{"formula": "gas-phase reaction PI3 → PI2 + I", "xc": "a collision-limit estimate on ωB97M(2)//PBE0-D3(BJ)", "remark": "not checked against measurements", "log10 of the upper limit to the high-pressure-limit rate constant (s⁻¹) at 200 °C": -3.1, "log10 of the upper limit to the high-pressure-limit rate constant (s⁻¹) at 300 °C": 0.4, "log10 of the upper limit to the high-pressure-limit rate constant (s⁻¹) at 400 °C": 2.8}
{"formula": "InGaZnO4", "sg": "P2/m", "case": "O interstitial, Ga and Zn ordered in rows, charge +1, spin 1/2, about Cs symmetry, nucleus: In with 6 O at 2.09 to 2.27 Å, 2.99 Å from the atom with the most spin, mean of 2 alike", "xc": "r2SCAN on HSE06 geometries", "remark": "the state is in doubt", "indium-115 quadrupole coupling constant eQV_zz/h [MHz]": 179, "net unpaired spin inside the atomic Voronoi polyhedron [electrons]": 0.004}
{"formula": "hydroxylated monoclinic ZrO2(-111), with 2.3 terminal OH, 2.3 bridging OH and 2.3 H2O per nm²", "case": "reaction O-H* + GaMe3 → O-GaMe2* + CH4 (first ligand exchange), 1.33 nm² cell", "xc": "transition-state theory on HSE06-D3(BJ)//r2SCAN+rVV10", "remark": "r2SCAN+rVV10 missed its lab check on barriers", "log10(rate/s⁻¹) per free site from the gas at 1 Torr, 200 °C": 3.9, "log10(rate/s⁻¹) per free site from the gas at 1 Torr, 300 °C": 3.1, "log10(rate/s⁻¹) per free site from the gas at 1 Torr, 400 °C": 2.6}
{"formula": "Li-Hf co-doped wurtzite GaN with 2.08% Li and 4.17% Hf on the cation sites", "case": "0 GPa, Ga45Hf2LiN48 quasirandom supercell, single configuration, one polar domain", "xc": "DFT-HSE06", "remark": "the same calculation in r2SCAN+rVV10 missed its lab check", "piezoelectric coefficient d33 [pm/V]": 3.4, "piezoelectric coefficient d31 [pm/V]": -1.6, "piezoelectric coefficient d15 [pm/V]": -3.0, "effective d33,f of a film clamped by its substrate, along c [pm/V]": 2.50}
{"formula": "β-Si3N4(0001) with respective NH2 and NH surface densities of 6.0 and 6.0 nm⁻²", "case": "reaction N-H* + SiH2(NHtBu)2 → N-SiH(NHtBu)2* + H2 (first ligand exchange), computational cell spanning 1.50 nm^2", "xc": "HSE06-D3(BJ)//r2SCAN+rVV10", "calculated E_LUMO − E_HOMO of the thin slab before the step (surface states counted) [eV]": 4.14, "energy of the slab's highest occupied state with respect to vacuum prior to reaction [eV]": -4.87, "energy of the slab's lowest unoccupied state relative to the vacuum level before reaction [eV]": -0.73, "calculated thin-slab band gap with surface states for the activated complex [eV]": 4.29, "calculated final-state band gap Eg of the thin slab (with surface states, without any gas-phase product) [eV]": 4.19, "energy of the slab's highest occupied state with respect to vacuum after reaction and desorption of any gaseous byproduct [eV]": -5.07}
{"formula": "EtSH adsorbed on α-cristobalite SiO2(101) with 4.9 single silanols per nm²", "case": "associative (non-dissociative) adsorption at 0.61 nm⁻²", "xc": "rev-vdW-DF2//r2SCAN+rVV10", "remark": "the same calculation in r2SCAN+rVV10 missed its lab check", "adsorption energy, defined as E(adsorbate/surface) − E(surface) − E(free adsorbate) [eV]": -0.58}
{"formula": "TiNiSi-type LaPdSn", "case": "r2SCAN-optimized geometry with lattice parameters b < a < c", "xc": "DFT-r2SCAN", "ballistic-limit conductance per cross-sectional area, current crossing the (111) plane [×10¹⁵ S/m²]": 0.400}
{"formula": "TaCl5 on clean InP(110)", "case": "associative (non-dissociative) adsorption at 0.68 nm⁻²", "xc": "ωB97M-V//r2SCAN+rVV10", "remark": "the same calculation in r2SCAN+rVV10 missed its lab check", "adsorption energy, defined as E(adsorbate/surface) − E(surface) − E(free adsorbate) [eV]": -1.91}
{"formula": "RuAl(110) slab, initially bare, with S surface coverage of 4.0 atoms per square nanometre", "case": "reaction 1/2 S2(g) → S(surface), in-plane supercell area: 1.00 nm2", "xc": "rev-vdW-DF2//r2SCAN+rVV10", "remark": "r2SCAN+rVV10 missed its lab check; r2SCAN+rVV10's magnetism here may be an artefact", "mean ΔE_rxn from zero up to this coverage [eV]": -3.00, "ΔEr averaged over the coverage interval starting at 1.0 nm⁻² and ending at this coverage [eV]": -3.04}
{"formula": "wurtzite GaN", "case": "interstitial Fe, charge state +1, total spin 3/2, approximate point group C3v", "xc": "PBEsol on HSE06 geometries", "total iron spin population [electrons]": 2.61, "total gallium spin population [electrons]": 0.06, "total nitrogen spin population [electrons]": 0.33}
{"formula": "gas-phase dissociative ionization e⁻ + SiH2(NMe2) → SiH(NMe2) + H⁺ + 2 e⁻", "xc": "r2SCAN-D4//ωB97X-D3(BJ)", "remark": "not checked against measurements", "thermochemical threshold at 0 K [eV]": 15.96}
{"formula": "Si-terminated fluorite NiSi2(111) / about 10 Å of melt-quenched TiN / Si-terminated fluorite NiSi2(111) junction", "case": "lowest-energy one of 3 small samples, layers from the bottom up, close-packed rows in parallel, electrodes twinned", "xc": "LAK + Landauer transport", "remark": "the same calculation in r2SCAN missed its lab check on sharp joins of pure metals; a learned potential made the glass", "specific resistance [fΩ m²]": 9.97, "mean reflection coefficient for electrons [%]": 84.5, "areal Landauer conductance [×10¹⁵ S/m²]": 0.08471}
{"formula": "one Nb atom on free-standing monolayer h-BN with a single B vacancy", "xc": "RPBE on r2SCAN+rVV10 geometries", "remark": "not checked against measurements; assumes that the spin changes freely; leaving the opening costs more", "through-sheet diffusion barrier from where the atom lands [eV]": 1.59}
{"formula": "polar dissociation of an isolated CoOCl2 molecule to CoCl2⁺ and O⁻ by electron impact", "xc": "CCSD(T)//ωB97X-D3(BJ)", "remark": "not checked against measurements; some of this molecule's thresholds have a large triples correction", "thermochemical threshold at 0 K [eV]": 11.22}
{"formula": "InAs", "sg": "P63mc", "case": "inversion domain boundary of the type IDB* on (11-20)", "xc": "DFT-r2SCAN", "remark": "not checked against measurements", "planar fault energy [mJ/m²]": 179}
{"formula": "gas-phase dissociative ionization e⁻ + TaF4(OtBu) → TaF3(OtBu)⁺ + F + 2 e⁻", "xc": "r2SCAN-D4//ωB97X-D3(BJ)", "remark": "not checked against measurements", "thermochemical threshold at 0 K [eV]": 12.37}
{"formula": "fragmentation of cyclo[C(CH2CH3)(SiH2)CHCHCHCH] into ethylcyclopentadienyl and SiH2 (all species adsorbed) on the Ru/Si-terminated (110) plane of RuSi in its CsCl-type phase", "xc": "RPBE//rev-vdW-DF2", "remark": "not checked against measurements", "energy change of the surface reaction, each species adsorbed on its own [eV]": 0.38}
{"formula": "transition state for diffusion of H into the Si-terminated MnP-type RhSi(011) surface", "case": "axes b < a < c, 1.3 H atoms/nm², between its most stable site on the surface and that up to 2.15 Å deep", "xc": "rev-vdW-DF2", "Δr_max (host atoms) [Å]": 0.19, "deformation energy E_def of the host lattice [eV]": 0.15}
{"formula": "N-terminated NaCl-type TiN(111)/fcc Ir(111) heterostructure", "case": "listed bottom to top, common cell with 13:16 surface unit cells, peak strain 0.4%, successive crystals' close-packed directions rotated 14°", "xc": "DFT-r2SCAN", "remark": "an idealized interface", "net Bader charge per unit area of the lower TiN [e/nm²]": -3.1, "net Bader charge of the upper Ir normalised to interface area [e/nm²]": 3.1}
{"formula": "Ru(0001), with a quarter layer of O in hcp hollows (2×2)", "case": "surface Ru atom (bonded to O and 9 Ru, and to 2 C and Ru of the adsorbate; 1.0 Å below the adsorbate-free surface's top heavy atom; one of 3 alike) beside intact adsorbed tricarbonyl(1,3-cyclohexadiene)ruthenium, coverage 0.99 per nm²", "xc": "r2SCAN ΔSCF on r2SCAN+rVV10 geometries", "remark": "its lab check passed, but had no case like this", "Ru 3d5/2 binding energy (referenced to the Fermi level, calibrated to one measured line) [eV]": 280.20, "Ru 3d5/2 binding energy shift relative to the substrate peak [eV]": 0.20, "initial-state Ru 3d5/2 chemical shift referenced to the substrate signal [eV]": 0.23, "core-hole screening contribution to the Ru 3d5/2 BE shift relative to the substrate signal [eV]": -0.03}
{"formula": "hydroxylated m-HfO2(-111) with terminal and bridging OH coverages of 2.3 and 2.3 nm⁻²", "case": "C atom (bonded to O and W, and to O of the surface) of intact adsorbed W(CO)6, coverage = 0.76/nm2", "xc": "PBEsol ΔSCF on r2SCAN+rVV10 geometries", "remark": "its lab check passed, but had no case like this; a bond of the surface opens; less sure, as electrons probably drifted into a level that the hole pulls down", "C 1s core-level binding energy (CLBE, from the surface's pre-adsorption vacuum level, aligned to one measured peak) [eV]": 292.23}
{"formula": "(La, Al) co-substituted perovskite SrTiO3 (4 La on Sr sites and 4 Al on Ti sites per 8 formula units)", "case": "one quasi-random cell, stress-free, space group Cc", "xc": "HSE06 on r2SCAN+rVV10 geometries", "remark": "not checked against measurements", "calculated band gap [eV]": 3.91}
{"formula": "the reaction 1/2 [RhCl(PF3)2]2(g) + 4/3 Al(CH3)3(g) → RhAl(s) + 1/3 AlCl3(g) + 2 PF3(g) + 4 CH3(g)", "xc": "r2SCAN+rVV10//rev-vdW-DF2", "remark": "this method missed its lab check, putting depositions too far uphill", "reaction energy (electronic) [eV]": 4.75, "reaction Gibbs energy at 200 °C with all gaseous species at partial pressures of 1 bar [eV]": 1.23, "reaction Gibbs energy at 300 °C with all gaseous species at partial pressures of 1 bar [eV]": 0.60, "reaction Gibbs energy at 400 °C with all gaseous species at partial pressures of 1 bar [eV]": -0.02}
{"formula": "surface-fluorinated wurtzite ZnO(10-10), θ(F) = 11.9 nm⁻²", "case": "ligand transfer F* + AlCl(CH3)2 → CH3* + AlFCl(CH3), which hands CH3 to a top Zn atom (originally bonded to 4 F and 1 O), in-plane supercell area: 1.34 nm2", "xc": "r2SCAN+rVV10", "remark": "the surface is metastable, as it has a lower form", "ΔZPE of activation from the adsorbed state [eV]": 0.03, "zero-point contribution to the energy of the transition state above the separated reactants [eV]": 0.07, "zero-point vibrational energy correction to the adsorption energy before reaction [eV]": 0.04, "zero-point energy correction to the reaction energy, from separated reactants to separated products [eV]": 0.02}